Computed values

gas-phase reaction HfCpCl3 + SiH(OSiH3)3 → Hf(Si(OSiH3)3)Cl3 + CpH, second reactant: a molecular model of a hydride; surface modeled: silica by transition-state theory with Eckart tunneling on ωB97M-V//ωB97X-D3(BJ) (remark: not checked against measurements; another of the model's groups binds in the highest saddle, which may lie too low) → log10(k_∞/k_coll) at 100 °C -40.2, log10(k_∞/k_coll) at 200 °C -33.3, log10(k_∞/k_coll) at 300 °C -28.7, log10(k_∞/k_coll) at 400 °C -25.5
SiH₃* → SiH₂* + H* on the Si-terminated NiSi₂(111) surface by rev-vdW-DF2 → Si-H separation at the saddle point for the dissociating bond 1.59 Å, TS imaginary mode frequency with a frozen slab (absolute value) 369 cm^-1, net adsorbate charge at the transition state from Bader analysis 0.02 e, ZPE(TS) − ZPE(reactant state) -0.05 eV
V (space group Im3̄m), Oᵢ defect, most stable position, O coordination: 6 V, O source: O₂(g) by RPBE on rescaled r2SCAN geometries (remark: the same calculation in r2SCAN missed its lab check on heats of solution; run without spin, though r2SCAN would give the crystal moments) → dissolution energy neglecting zero-point vibrations -3.83 eV, dissolution energy with r2SCAN zero-point correction -3.79 eV
gas-phase reaction Bi(SiMe3)3 → Bi(SiMe3)2 + SiMe3 by a collision-limit estimate on CCSD(T)//PBE0-D3(BJ) (remark: not checked against measurements) → log10 of an upper bound on the high-pressure rate constant in s⁻¹ at 200 °C -6.1, log10 of an upper bound on the high-pressure rate constant in s⁻¹ at 300 °C -1.4, log10 of an upper bound on the high-pressure rate constant in s⁻¹ at 400 °C 1.8
Ru (0001), bare, reaction [C2H3O2]* + Ru(tmm)(CO)3 → [C2H3O2]Ru(tmm)(CO)2* + CO (Ru(tmm)(CO)3 = tricarbonyl(trimethylenemethane)ruthenium) at a full inhibitor layer of acetic acid (bound by AcOH → C2H3O2* + ½ H2; 7.6 per nm²), lateral cell area: 1.57 nm² by r2SCAN+rVV10 (remark: an unconfirmed saddle) → reacting Ru-O distance at the transition state 2.68 Å, reacting Ru-C distance at the transition state 2.69 Å
vacancy-compensated Sr-doped Hf₀.₂₅Zr₀.₇₅O₂ (monoclinic, P21/c) with 3.12% Sr on cation sites and 1.56% vacancies on O sites, zero stress, one Zr₂₄Hf₇SrO₆₃ special quasirandom structure (SQS) by r2SCAN+rVV10 → average Born effective charge of Sr 2.68 e, average Born effective charge of Zr 5.24 e, average Born effective charge of Hf 5.21 e, average Born effective charge of O -2.62 e
α-cristobalite SiO2(101) with 4.9 F per nm², ligand transfer F* + Al(CH3)3 → CH3* + AlF(CH3)2, which hands CH3 to a top Si atom (originally bonded to 3 O and 1 F), 1.63 nm² cell by HSE06-D3(BJ)//r2SCAN+rVV10 (remark: not checked against measurements) → E_ads before reaction (negative = bound) -0.49 eV, overall reaction energy, separated reactants to separated products -0.77 eV, energy of the adsorbed product state with respect to the separated reactants -1.41 eV, ΔE_des of the gaseous product 0.64 eV
amorphous TiO2 with 4.1 OH per nm², reaction [C2H5O]* + Ru(EtCp)2 → EtCp* + [C2H5O]Ru(EtCp) (Ru(EtCp)2 = bis(ethylcyclopentadienyl)ruthenium) at a full inhibitor layer of ethanol (bound by EtOH + OH* → C2H5O* + H2O; 4.1 per nm²), 1.46 nm² cell, gas at 10 Pa by transition-state theory on optB88-vdW//r2SCAN+rVV10 (remark: not checked against measurements; no saddle was found; one patch of a glass that a learned potential made; the products lie above the transition state; with estimated vibrations) → log10 γ (γ = reaction probability per collision) at 250 °C -22.6